DFT results

* baddeleyite-type HfO2, Pd(Hf), net charge +2, spin quantum number 1, approx. C1 local symmetry: DD-PBE0 on HSE06 geometries net spin on all the Hf atoms -0.05 electrons, net spin on all the O atoms 1.98 electrons, net spin on all the Pd atoms 0.07 electrons